Calculated properties

Li3Cr2VO6 (space group C2/m) | HSE06 hybrid DFT | calculated minimum direct energy gap: 3.13 eV
Cu₃PtMg₂ (space group No. 166), (11-20) face | r2SCAN meta-GGA | specific surface energy: 1.50 J/m^2
Ba24Sr11YbO36 (space group Pmm2) | r2SCAN meta-GGA (remark: the magnetic order is undecided) | largest local moment: 0.41 Bohr magnetons | saturation magnetization: 0.00 T | magnitude of the spin polarisation of the Fermi-level density of states: 0.00 % | ferromagnetic stabilization energy relative to the lowest competing magnetic order: -4 meV per magnetic atom
V₂In₂O₇ (space group No. 12) | HSE06 hybrid DFT | calculated band gap E_g: 2.24 eV
Zr₄C₃N (space group No. 166), (01-18) face | BEEF-vdW, on RPBE's structures | O adsorption energy (BEEF-vdW): -0.40 eV
YAP (AlYO₃) | r²SCAN0 | calculated band gap E_g: 8.60 eV
Sb₈Se₉S₃ (space group No. 2), (01-1) face | r²SCAN+rVV10 | specific surface energy: 0.27 J/m^2
ScInS3 (space group I41/amd) | r2SCAN meta-GGA | ε_∞ (r2SCAN): 6.34
InAuCu₃ (space group No. 62) | r2SCAN meta-GGA | average volume per atom: 14.8 A^3/atom
Pd₃Mo (space group No. 166) | r²SCAN+rVV10 | shear modulus: 59 GPa | Young's modulus E: 162 GPa
AlLa₃ (space group No. 221) | r2SCAN meta-GGA | B_0: 39 GPa
V₄Co₃CaO₁₂ (space group No. 1), (11-1) face | r²SCAN+U | energy of adsorption E_ad of H bound to an anion: -0.81 eV
Y8As4S3 (space group C2/m) | DFT (PBEsol) | B_0: 83 GPa
La₈PbSrSi₆O₂₆ (space group No. 143) | r2SCAN meta-GGA | shear modulus: 54 GPa | Young's modulus E: 142 GPa
Ag2CdSiTe4 (space group I-4) | the study of doping limits (r²SCAN+rVV10, against HSE06's band edges) | n-type doping limit below the CBM: 0.77 eV | E_F − E_V at the p-type doping limit: 0.19 eV
NiFe₈ (space group No. 139) | r2SCAN meta-GGA | magnetic moment: 2.48 μB per atom
GaSi₃C₃N (space group No. 6) | r2SCAN meta-GGA | crystal density: 4.03 g/cm³ | decomposition energy ΔE_d (compound minus competing phases): 48 meV atom⁻¹ | cohesive energy: 5.96 eV/atom
Bi₃NiTh₅ (space group No. 193), (11-20) face, non-spin-polarized | r2SCAN meta-GGA | specific surface energy: 0.86 J/m^2
Bi₂Pd₅ (space group No. 12), (20-1) face | RPBE | ΔE_H (RPBE): -0.33 eV | ΔE_O (RPBE): 1.92 eV | RPBE adsorption energy of H relative to that of O: -2.25 eV
InAu₂Ba₂ (space group No. 15) | r2SCAN meta-GGA | B_0: 40 GPa
Y3Ge7 (space group Cmmm), (150) surface | r2SCAN meta-GGA | specific surface energy: 0.68 J/m^2
HfTm₄N₅ (space group No. 87) | r2SCAN meta-GGA | shear modulus: 160 GPa | Young's modulus E: 381 GPa
In₇Cu₈SbSe₈S₈ (space group No. 5) | r²SCANh | enthalpy of formation: -0.57 eV/atom
Sn₂K₄Si₃O₁₂ (space group No. 167) | r2SCAN meta-GGA | enthalpy of formation: -2.43 eV/atom